Calculated properties

crystal; symmetry; system; theory; lowest zone-center optical phonon frequency (negative if imaginary) [cm⁻¹]
LiHg2BSe4; I-4; +3% (001) biaxial strain; PET-MAD-S 1.6 (machine-learned potential); 33.99
RbLiWO4; I-4; -; LDA; 90.82
GeTaSi2C3Sn; Cm; -; PET-MAD-S 1.6 (machine-learned potential); 121.3
Ti5W4; P-3m1; -; PET-MAD-S 1.6 (machine-learned potential); 47.54